{"compound": "Mn7Sb10O18Br8", "space_group": "No. 2", "method": "r2SCAN+U+rVV10", "mean Bader charge (Mn) [e]": 1.49, "mean Bader charge (Sb) [e]": 1.92, "mean Bader charge (O) [e]": -1.33, "mean Bader charge (Br) [e]": -0.71}
{"compound": "Lu2Co7", "space_group": "R-3m", "method": "r2SCAN meta-GGA", "volume [Å³/atom]": 14}
{"compound": "NaTlThCl6", "space_group": "P-31c", "method": "r2SCAN+rVV10 shifted to the HSE06 gap", "onset of direct absorption at 1 per μm [eV]": 5.62, "theoretical onset above band gap [eV]": 0.39, "onset of direct absorption at 10 per μm [eV]": 5.91, "direct absorption at 589 nm [per μm]": 0.00, "efficiency of an ideal solar cell 0.5 μm thick by direct absorption [%]": 0.0}
{"compound": "Cu2TeBr", "space_group": "No. 99", "method": "r2SCAN+rVV10", "field gradient Vzz (Cu) [×10²¹ V/m²]": -0.69, "field gradient's asymmetry (Cu)": 0.12, "quadrupole coupling size (Cu) [MHz]": 3.70, "highest NQR line (Cu) [MHz]": 1.85, "field gradient Vzz (Te) [×10²¹ V/m²]": -18.9, "field gradient's asymmetry (Te)": 0.00}